First-principles data

O substituting for N at the Σ7 (21-30) twin boundary in WC-type TaN, most stable site, one solute atom per 0.90 nm² by r2SCAN → shortest O-Ta distance from the solute 2.13 Å, shortest O-N distance from the solute 2.56 Å, Bader charge of the O solute -1.32 e, Voronoi volume of the O solute 10.5 Å³